{"compound": "Hf2SiN4", "space_group": "I-42d, tetragonal", "system": "-2.4% biaxial strain in the (001) plane", "method": "DFT (PBE)", "strain component in the direction normal to (001) [%]": 1.958}
{"compound": "Ba2SrTi3O9", "space_group": "P4mm, tetragonal", "system": "+1.6% biaxial strain in the (001) plane", "method": "DFT (LDA)", "strain component in the direction normal to (001) [%]": -1.262}
{"compound": "TiAuCu2", "space_group": "P4/mmm, tetragonal", "system": "-3% biaxial strain in the (001) plane", "method": "DFT (PBEsol)", "strain component in the direction normal to (001) [%]": 4.968}
{"compound": "Cr6RuIrN2", "space_group": "P4/mmm, tetragonal", "system": "+1% biaxial strain in the (001) plane", "method": "DFT (PBE)", "strain component in the direction normal to (001) [%]": -0.570}
{"compound": "SrAuSi3", "space_group": "I4mm, tetragonal", "system": "+1.5% biaxial strain in the (001) plane", "method": "DFT (PBEsol)", "strain component in the direction normal to (001) [%]": -1.366}
{"compound": "Co2PdPtCu4", "space_group": "P4mm, tetragonal", "system": "-0.75% biaxial strain in the (001) plane", "method": "DFT (PBE)", "strain component in the direction normal to (001) [%]": 1.127}
{"compound": "Ba2ZrTiO6", "space_group": "P4mm, tetragonal", "system": "+1% biaxial strain in the (001) plane", "method": "DFT (PBE)", "strain component in the direction normal to (001) [%]": -0.802}
{"compound": "Si5C3Ge2", "space_group": "I-4m2", "system": "+0.8% biaxial strain in the (001) plane", "method": "DFT (PBEsol)", "strain component in the direction normal to (001) [%]": -0.738}
{"compound": "TaNbSe8", "space_group": "P422, tetragonal", "system": "-0.75% biaxial strain in the (001) plane", "method": "DFT (PBE)", "strain component in the direction normal to (001) [%]": 0.155}
{"compound": "chalcopyrite MgSiN2", "system": "-3.6% biaxial strain in the (001) plane", "method": "DFT (r2SCAN)", "strain component in the direction normal to (001) [%]": 5.122}
{"compound": "CaPb2Zr3O9", "space_group": "P4mm, tetragonal", "system": "-1% biaxial strain in the (001) plane", "method": "DFT (PBEsol)", "strain component in the direction normal to (001) [%]": 1.316}
{"compound": "Ni2PCl", "space_group": "P-4m2, tetragonal", "system": "+1% biaxial strain in the (001) plane", "method": "DFT (PBE)", "strain component in the direction normal to (001) [%]": -0.673}
{"compound": "Cu3Se2", "space_group": "P-421m", "system": "-1% biaxial strain in the (001) plane", "method": "DFT (r2SCAN)", "strain component in the direction normal to (001) [%]": 1.261}
{"compound": "Sn5Cu3O8", "space_group": "P4mm", "system": "-1.5% biaxial strain in the (001) plane", "method": "rev-vdW-DF2", "strain component in the direction normal to (001) [%]": 1.529}
{"compound": "Au2PdIn", "space_group": "P4/mmm, tetragonal", "system": "-2% biaxial strain in the (001) plane", "method": "DFT (PBEsol)", "strain component in the direction normal to (001) [%]": 3.631}
{"compound": "BaSr2Ti3O9", "space_group": "P4/mmm, tetragonal", "system": "+0.8% biaxial strain in the (001) plane", "method": "DFT (r2SCAN)", "strain component in the direction normal to (001) [%]": -0.501}
{"compound": "TiNbO4", "space_group": "I-4m2", "system": "+1.2% biaxial strain in the (001) plane", "method": "DFT (PBEsol)", "strain component in the direction normal to (001) [%]": -2.034}
{"compound": "Pb3STe2", "space_group": "I4/mmm", "system": "-0.8% biaxial strain in the (001) plane", "method": "DFT (r2SCAN)", "strain component in the direction normal to (001) [%]": 0.142}
{"compound": "Ni4MnCu3", "space_group": "I4/mmm", "system": "+0.5% biaxial strain in the (001) plane", "method": "DFT (PBE)", "strain component in the direction normal to (001) [%]": -0.717}
{"compound": "Co2Pd3Si10", "space_group": "I4/mmm, tetragonal", "system": "+0.8% biaxial strain in the (001) plane", "method": "DFT (PBEsol)", "strain component in the direction normal to (001) [%]": -1.181}
{"compound": "Zn3S2Se", "space_group": "I-4m2, tetragonal", "system": "-1% biaxial strain in the (001) plane", "method": "DFT (r2SCAN)", "strain component in the direction normal to (001) [%]": 1.143}
{"compound": "HfZrO4", "space_group": "P-4m2, tetragonal", "system": "+1.6% biaxial strain in the (001) plane", "method": "DFT (PBEsol)", "strain component in the direction normal to (001) [%]": -0.615}
{"compound": "BaNiSnTe4", "space_group": "I-4, tetragonal", "system": "-0.75% biaxial strain in the (001) plane", "method": "DFT (PBE)", "strain component in the direction normal to (001) [%]": 0.645}
{"compound": "Ti2NbN3", "space_group": "I4/mmm, tetragonal", "system": "+0.75% biaxial strain in the (001) plane", "method": "DFT (r2SCAN)", "strain component in the direction normal to (001) [%]": -0.330}